Compound; Case; Theory; Remark; Quadrupole coupling C_Q of ⁶⁷Zn [MHz]; Field-gradient asymmetry η
low-density a-InGaZnO₄ (ρ = 5.53 g/cm³); Zn atom (bonded to 4 O at 1.89 to 1.99 Å), quenched structure 6, no defects; r²SCAN; "such values missed their lab check; a learned potential made the glass"; 31.0; 0.15